DFT results

Formula & Space group & Case & Functional & Remark & Result & experiment \\
\hline
Ti2CrMn2Fe & C2/m & on the lattice of Zr2CrMn2Fe & vdW-DF-cx & doubtful & electronic density of states near the Fermi level (within about 0.2 eV) 0.984 states/eV per atom; spin polarization ratio near the Fermi energy 6.25 %; maximum spin magnetic moment on a single atom 2.305 Bohr magnetons & - \\
Mg3Cd3Se5Te & P3m1 & -0.8% uniaxial strain parallel to [0001] & vdW-DF2 & - & E_strained − E_unstrained 0.353 meV per atom; σ_uniaxial (tensile > 0) -0.426 GPa & - \\
SrCaPtAu & C2 & - & DFT (r2SCAN) & - & electronic density of states near the Fermi level (within about 0.4 eV) 0.360 states/eV per atom & - \\
TaWTiC3 & R3 & - & HSE12s & - & electronic density of states near the Fermi level (within about 0.2 eV) 0.699 states/eV per atom & - \\
In3N2As & I-4m2 & - & DFT-PBEsol & doubtful & Drude plasma energy ħω_p along the c axis 1.210 eV & - \\
SnSe2O6 & P2_1/c & (100) in-plane biaxial strain of -2.4% & DFT (LDA) & - & E_strained − E_unstrained 2.785 meV per atom; mean in-plane normal stress in the tension-positive convention -1.347 GPa & - \\
spinel ZnSc2O4 & - & - & BLYP & - & direction-averaged hole mass m_h (harmonic mean) 0.988 m₀ & - \\
Tl2SiSe3 & P-1 & (001) in-plane biaxial strain of -1.6% & Hartree-Fock & - & theoretical E_g^dir 7.443 eV & - \\
Ni3Ge & P6_3/mmc & using the Ni3Sn cell parameters & BEEF-vdW & - & electronic density of states near the Fermi level (within about 0.2 eV) 0.888 states/eV per atom & - \\
BeCd4SSe4 & R3m & - & DFT-PBEsol & without LO-TO splitting & top zone-centre optical mode 522 1/cm & - \\
PbSn2Se3 & P-3m1 & - & DFT (r2SCAN) & - & theoretical band gap 0.0 eV & - \\
Nb2ZrC3 & Immm & - & r2SCAN+SOC & - & E_f -0.8 eV per atom & - \\
InAlP2 & Pmmn & - & MACE-MPA-0 (machine-learned potential) & - & volume 19 Å³/atom & - \\
La2Al3C & Imm2 & - & PET-OMAD-S (machine-learned potential) & - & volume 21 Å³/atom & - \\
TaNbMo8 & Cmmm & +2% biaxial strain in the (001) plane, other dimensions held & DFT-PBEsol & doubtful & electronic density of states near the Fermi level (within about 0.2 eV) 0.501 states/eV per atom & - \\
Y3InN & Pm-3m & - & MACE-MPA-0 (machine-learned potential) & - & polycrystalline longitudinal elastic wave velocity v_l 5.272 km/s; transverse acoustic velocity v_T in polycrystalline form 3.163 km/s; θ_D^el 368.3 K & - \\
TaRhP & P-62m & - & hybrid DFT (HSE06) & doubtful: it includes the strain energy of another functional's geometry & E_f -1.0 eV per atom & - \\
Ta3Cu2 & I4/mmm & - & PET-OMat-S (machine-learned potential) & - & bulk modulus B_0 174 GPa & - \\
Mg3BeS2Se2 & R3m & - & DFT (LDA) & - & E_f -1.2 eV per atom & - \\
BaBiSbO6 & P312 & using the BaBiAsO6 cell parameters & DFT-PBEsol & - & static k value 10 & - \\
Sn2PtS3Se3 & Cm & at 1 GPa & rVV10 & - & minimum optical phonon frequency ω_min at the Γ point (imaginary modes negative) 54.06 1/cm & - \\
Sn2TiSe6 & C2/m & - & rVV10 & - & D_calc 5.449 g/cm3; mean nearest-neighbor separation 2.682 Å; unit cell dimension a 13.53 Å; lattice parameter b 3.830 Å; c-axis length 9.131 Å; lattice angle β of the conventional cell 102.0 ° & - \\
Ag2AuTeSe3Br & Cm & - & DFT (r2SCAN) & - & mean Ag–neighbor distance (4 nearest neighbors) 2.680 Å; mean Au–neighbor distance (4 nearest neighbors) 2.673 Å & - \\
In3GaAl2Sb6 & Cm & - & hybrid DFT (HSE06) & - & theoretical band gap 0.7 eV & - \\
Mg2Rh3In & Cmmm & - & DFT (LDA) & - & volume 15 Å³/atom & - \\
ZrCoAs & F-43m & (001) in-plane biaxial strain of +1.2% & SCAN0 & - & volume 16 Å³/atom & - \\
scheelite-type strontium tungstate & - & [110] axis strained by +1.5%, remaining dimensions unchanged & SOGGA & - & direction-averaged optical dielectric constant 3.538; direction-averaged n(0) 1.881 & unstrained SrWO4 (I41/a): refractive index = 1.8618 (at 589 nm, in the basal plane) \\
AgBiF4 & P4/mmm & - & DFT-PBEsol & - & theoretical band gap 1.8 eV & - \\
RhAsSe & P2_13 & - & HISS & - & theoretical E_g^dir 2.341 eV & - \\
Au2AgZn & Pm & - & BEEF-vdW & - & E_f -0.1 eV per atom & - \\
LaRhAsF & P4/nmm & - & optB88-vdW & - & electronic density of states near the Fermi level (within about 0.2 eV) 0.492 states/eV per atom & - \\
Zn2GeSiN4 & I-42m & -3% uniaxial strain parallel to [001] & DFT-PBEsol & - & E_strained − E_unstrained 6.033 meV per atom; σ_uniaxial (tensile > 0) -5.561 GPa & - \\